Computed values

TaSnSe₂ (space group P-6m2); DFT-HSE06; bulk modulus: 68 GPa
RbK2Ag3Sb2 (space group R-3m); DFT-r2SCAN; static dielectric constant: 11.5
V₂CSn MAX phase (space group P6₃/mmc); HISS; bulk modulus: 123 GPa
RbAgCdTe₂ (space group I-4m2); DFT-PBEsol; harmonic average of the effective mass of holes over crystal directions: 1.011 m0; Hill shear modulus: 8.14 GPa; Hill Young's modulus E_H: 21.94 GPa; C11: 54.63 GPa; C12: 8.72 GPa